Calculated properties

TaV2W2Si10 (I4/mmm) by LDA (remark: doubtful: it includes the strain energy of another functional's geometry) -> ΔH$_f$ -0.48 eV per atom
Hf$_2$SC MAX phase by LDA (remark: doubtful: it includes the strain energy of another functional's geometry) -> ΔH$_f$ -1.58 eV per atom
orthorhombic PbGd$_2$NiO$_5$ (Immm) by r²SCAN (remark: doubtful: it includes the strain energy of another functional's geometry) -> ΔH$_f$ -2.52 eV per atom
ZrGaSn2 (I4/mmm) by PBEsol -> ΔH$_f$ -0.32 eV per atom
rhombohedral Cd$_7$PbS$_7$Se (R3m) by r²SCAN -> ΔH$_f$ -0.74 eV per atom
SrNiAl2 (Cmcm) by PBEsol -> ΔH$_f$ -0.42 eV per atom
rhombohedral BaIn$_2$SnO$_6$ (R$\bar{3}$) by r²SCAN -> ΔH$_f$ -2.12 eV per atom
Cd4SSe2Te (R3m) by PBEsol -> ΔH$_f$ -0.43 eV per atom